Computed values

## hcp Rb
DFT-HSE06 results
remark: doubtful: it includes the strain energy of another functional's geometry
energy relative to bcc: -7.44 meV per atom